DFT results

Q: What does r2SCAN give for a (100)-oriented surface of KLi$_2$SbSe$_4$ [#121] (10.5 Å film)?
A: The electron affinity (EA) is 4.26 eV.

Task: estimate the PBEsol result for a neutral $\mathrm{Va_{Rh}}$ center in SrRhGa$_6$ [#123] (32-atom cell, from the pure elements).
Answer: formation energy 2.16 eV

Q: What does r2SCAN give for a neutral $\mathrm{Va_{Ga}}$ center (4-fold site) in SrRu$_2$IrGa$_4$ [#166] (32-atom cell)?
A: The average outward movement of the atoms coordinating the defect site is -0.024 angstrom and the largest host-atom relaxation distance is 0.098 angstrom.

Q: What does HISS give for a (0001)-oriented surface of IrZn$_2$Ge [#194] (8.2 Å film) (remark: doubtful: it includes the strain energy of another functional's geometry)?
A: The E$_{surf}$ is 1.19 J m-2.

Q: What does r2SCAN give for ordered Ge$_{1.5}$Si$_{1.5}$C [#25]?
A: The a is 3.522 angstrom, the cell length b is 3.562 angstrom and the c is 10.10 angstrom.

Q: What does r2SCAN-L give for CaSc4Ga5 [P4/mmm]?
A: The computed VBM–CBM gap is 0.00 eV.

Task: estimate the r2SCAN result for a (001)-oriented surface of NbNiAs [#62] (10.8 Å film).
Answer: mean nearest-neighbour (NN) spacing 2.442 angstrom, extent of the slab's atomic coordinates along the surface normal 9.462 angstrom and separation of the closest pair of atoms 2.311 angstrom

Q: What does EAM (force field) give for Pd$_3$PtNi$_6$ [#6]?
A: The G$_H$ is 48.64 GPa, the modulus of elasticity (Hill average) is 133.2 GPa, the ω$_{max}$(Γ) of the simulation cell is 273.4 cm⁻¹, the energy of mixing ΔE$_{mix}$ (reference states: Pt$_2$Ni$_3$ and Pd$_2$Ni$_3$, both in space group Pm) is 21.19 meV/atom, the Hill-averaged Poisson ratio is 0.369 and the longitudinal sound velocity v$_l$ (polycrystalline) is 4.524 km s⁻¹.

Task: estimate the PBEsol+DMFT result for TiMn$_2$Pt [#123].
Answer: max. long-lived d moment (PM state) 3.048 μB and highest instantaneous on-site magnetic moment of the d electrons 3.338 μB

Task: estimate the WC result for a (110)-oriented surface of ordered CaSnAs$_{0.5}$P$_{0.5}$ [#99] (5.9 Å film) (remark: doubtful).
Answer: electronic density of states near the Fermi level (within about 0.2 eV) 0.390 states/eV per atom

Task: estimate the r2SCAN result for a $\mathrm{Pb_{In}}$ center in ordered Nb$_2$In$_{0.5}$Ga$_{0.5}$B [#187] (1 in 4).
Answer: ΔE$_{sub}$ 0.34 eV

Task: estimate the LDA+SOC result for a (010)-oriented surface of NbW [#65] (11.3 Å film).
Answer: electronic density of states near the Fermi level (within about 0.2 eV) 0.813 states/eV per atom